{"formula": "amorphous InGaZnO4 (cooled at 270 K/ps)", "case": "O atom (bonded to 2 In and 2 Zn; 3.94 Å from the defect) at interstitial H (charge +1; as a hydroxyl; nearest metals Zn at 2.3 Å, In at 2.6 Å, Ga at 2.6 Å, Zn at 2.7 Å and In at 3.0 Å)", "xc": "LAK on r²SCAN geometries", "remark": "such values missed their lab check; a learned potential made the glass", "C_Q(¹⁷O) [MHz]": -1.53}